crystal	space group	method	calculated least direct gap [eV]	calculated band gap with spin-orbit coupling [eV]
Li4O6SeZn	#5	HSE06	4.38	4.20